Simulation summary

T-YNbO4 ([001] axis strained uniaxially by +1.5%) was studied in DFT-PBEsol, where its static relative permittivity equals 20.3.
SnGe2O6 (space group P-31m, No. 162) was studied in r2SCANh, where its computed Eg^dir equals 3.324 eV.
Within SevenNet-l3i5 (machine-learned potential), LaTlSe2 (space group R-3m, No. 166) is found to have a volume per atom of 32.8 Å3/atom.
Fr2AgAsCl6 (space group Fm-3m, No. 225) (biaxially strained by -2.4% in the (001) plane) was studied in MS-B86bl, where its ΔE vs. the undeformed cell equals 1.623 meV per atom and its ⟨σ∥⟩ (tension positive) equals -0.480 GPa.